Calculated properties

crystal, space group, system, theory, remark, result
vanadium nitride (VN), P-6m2, rhenium-for-vanadium substitution, RPBE on r²SCAN geometries, not checked against measurements, solution energy (against bulk Re and bulk V) 2.04 eV
excess chlorine atom in a-TaC, -, "in one cell, at the most stable site, with nearby atoms Ta 2.57, Ta 2.57, Ta 2.60, Ta 2.61, C 2.84, C 2.90 Å away, without zero-point energy", PBEsol on rescaled r²SCAN geometries, "not checked against measurements; the glass itself settled at a site, which makes this unsure; a most stable site has a host atom moved to another place, and a lower one may have been missed; a learned potential made the glass", "solution energy at the most stable site (per atom, from Cl2 gas) -0.85 eV"
reaction Co(iPr-amd)2(g) → Co(s) + HiPr-amd(g) + CH3CH(CH3)NCCH2(g) + CH3CN(g) + 1/2 C2H4(g) + H2(g), -, "HiPr-amd: N,N'-diisopropylacetamidine, iPr-amd: N,N'-diisopropylacetamidinate", rev-vdW-DF2, "this method missed its lab check, putting depositions too far uphill", electronic reaction energy 2.17 eV; reaction free energy with each gas at 1 bar (200 °C) -1.09 eV; reaction free energy with each gas at 1 bar (300 °C) -1.68 eV; reaction free energy with each gas at 1 bar (400 °C) -2.27 eV
the reaction CNH2* → NH2* + C* on Mo/Si-terminated tetragonal MoSi2(110), -, -, RPBE//rev-vdW-DF2, not checked against measurements, reaction energy (each species adsorbed separately) -0.24 eV
cubic strontium titanate, -, "platinum in an interstitial position, atoms exchanged with reservoirs of the pure elements", r²SCAN with HSE06 band edges, a lower state may be missing; not checked against measurements, formation energy with Fermi level in mid gap 3.37 eV; most stable charge with Fermi level in mid gap 2 e
the aqueous oxidation of the Si-Sb bond of SiH2(OH)-SbH2 (a cluster model of antimony-doped silicon) by ClO⁻, -, "3 further explicit waters, etchant at 1 mol/L, one-step oxidation", B3LYP-D4/C-PCM, "this method missed its lab check; only the oxidant's O transfer was searched, and its Cl transfer may be much faster", Gibbs energy rise at 25 °C (between the two points that set ωB97M-V's barrier) 51.6 kJ/mol
ligand-exchange pathway from SiHCl3 + SiF4 to SiCl3F + SiHF3 in the gas phase, -, -, ωB97M-V//ωB97X-D3(BJ), not checked against measurements, reaction enthalpy at 298 K 2.8 kJ/mol; Gibbs energy of reaction at 100 °C and 1 bar -1.5 kJ/mol; Gibbs energy of reaction at 200 °C and 1 bar -2.7 kJ/mol; Gibbs energy of reaction at 300 °C and 1 bar -3.8 kJ/mol; Gibbs energy of reaction at 400 °C and 1 bar -4.9 kJ/mol
gas-phase reaction Nb(CH3)3Cl2 + N2H4 → Nb(NH2NH)(CH3)3Cl + HCl, -, -, PBE0-D3(BJ)//ωB97X-D3(BJ), the same calculation in ωB97M-V missed its lab check on activation energies; a lower saddle may exist; a far lower saddle may exist, "activation enthalpy at 298 K (from separated reactants, singlet path) 19.4 kJ/mol"